Simulation summary

AgCuAl6 (space group Fm-3m), neutral Al vacancy, 32-atom cell, from the pure elements
functional: r²SCAN
remark: doubtful
E_form: 0.33 eV

tetragonal GaAl6As7 (space group I-4m2), neutral interstitial hydrogen atom (H_i), 28-site supercell, all Δμ = 0 relative to the elemental phases
functional: GGA-PBEsol
E_form: 1.57 eV

trigonal Y3PtGa3Sn2 (space group P31m), neutral vacancy on the tin sublattice (VSn), 27-site supercell, all Δμ = 0 relative to the elemental phases
functional: r²SCAN
E_form: 1.20 eV

tetragonal Ba2CuWO6 (space group I4/mmm), neutral vacancy on the barium sublattice (VBa), 30-site supercell, all Δμ = 0 relative to the elemental phases
functional: r²SCAN+D3(BJ)
remark: doubtful: it includes the strain energy of another functional's geometry
E_form: 9.52 eV

Nb2Ru3In (space group P4/mmm), neutral Nb-on-In antisite, 24-atom cell, from the pure elements
functional: HSE
remark: doubtful: it includes the strain energy of another functional's geometry
E_form: 0.71 eV

tetragonal Sr2Pt3AuAs4 (space group P-4m2), neutral strontium on the platinum site (SrPt) (4-fold site), 40-site supercell, all Δμ = 0 relative to the elemental phases
functional: HSE
remark: doubtful: it includes the strain energy of another functional's geometry
E_form: -0.18 eV

SrPt5Sb (space group P-1), neutral Pt-on-Sb antisite, 42-atom cell, from the pure elements
functional: PET-MAD-S 1.6 (machine-learned potential)
E_form: 1.63 eV

monoclinic Hg2OCl (space group C2/c), neutral vacancy on the mercury sublattice (VHg) (5-fold site), 32-site supercell, all Δμ = 0 relative to the elemental phases
functional: GGA-PBEsol
remark: doubtful: it relaxed to a cell whose proportions differ from the given one's by over 8%
E_form: 2.30 eV